According to HSE, the O vacancy adjacent to Nb substituting for Hf in m-hafnia (charge -3, spin 1, on the O site with 3 Hf at a mean 2.08 Å, about C1 symmetry, nucleus: O with 2 Hf at 1.98 to 2.05 Å and 1 Nb at 2.17 Å, 2.17 Å from the atom with the most spin) (remark: the ground state is unsure) has an isotropic hyperfine parameter a for ¹⁷O of 3.13 MHz, a ¹⁷O anisotropic HFCC A_aniso (A∥ = A_iso + 2A_aniso) of 0.98 MHz, a ¹⁷O nuclear quadrupole coupling e²Qq/h of -1.34 MHz, a nuclear quadrupole coupling asymmetry η of 0.59, a Voronoi atomic spin population ρ of 0.055 electrons and a s contribution to the site's PAW-sphere spin magnetisation of -0.001 electrons.